Formula  Symmetry  Method  Result
Gd8Lu4Al17Si3O45N3  P1  HSE06  theoretical E_gap 4.9 eV
Ca15MgSe16O48(100) surface  P1  r²SCAN  surface energy σ 0.2 J/m^2
Pd2Co2Ta3  I4/mmm  r²SCAN  bulk modulus B 216 GPa
Ta4Ni3Ba8O24  R-3m  r2SCAN+U  mean atomic volume 14 Å³ per atom